GaN: the GaN(10−10) surface with 2 O and 1 H added, and 1 N removed, structure 1a788d by PBEsol → energy relative to the initial configuration -0.35 eV
cubic MgCuAs (100) surface (F4̄3m, no. 216), differently terminated by DFT-r2SCAN → E_surf 1.13 J/m^2